Within PBEsol on r2SCAN geometries, an interstitial metal atom, Mo, in a-SiN:H with hydrogen concentration of 20 at.% (q = 0 e, averaged over the simulation cells) (remark: not checked against measurements; the glass is a bond-switching model; a lower path may be missing; the glass settles at the lowest site, which raises the barrier; may be too low, as a lower state was found) is found to have a barrier to migrate 10 Å from its lowest site of 3.37 eV. Within r2SCAN+rVV10 on r2SCAN geometries, an extra Ag atom in amorphous Ta2O5 (charge +1, mean over cells) (remark: not checked against measurements; a learned potential made the glass; a lower path may be missing) is found to have a barrier to migrate 10 Å from its lowest site of 1.42 eV.